Computed values

With DFT-HSE06, we obtain for the (100) surface of AgSrTeF [P4/nmm, #129] (6.4 Å film) a calculated electronic band gap of 1.16 eV.
Calculations on the (001) surface of Co₄ZrGe₆ [I4̄2m, #121] (4.3 Å film) with DFT-HSE06 yield a calculated electronic band gap of 0.00 eV.
With DFT-PBEsol, we obtain for K2NbCl2Br4 [C2/m] a calculated electronic band gap of 0.00 eV.
With HISS, we obtain for the (110) surface of BiAuPd₂ [Fm3̄m, #225] (7.0 Å film) a calculated electronic band gap of 0.00 eV.
Calculations on the (110) surface of AlFeMnNb [F4̄3m, #216] (10.4 Å film) with DFT (LDA) yield a calculated electronic band gap of 0.00 eV.
With DFT-HSE06, we obtain for ScAl2Si2 [P-3m1] a calculated electronic band gap of 0.00 eV.
With B3PW91, we obtain for K2PbGe2Se4 [C2/m] a calculated electronic band gap of 1.71 eV.
Calculations on the (001) surface of CrTa₂ [I4/mmm, #139] (14.5 Å film) with HISS yield a calculated electronic band gap of 0.00 eV.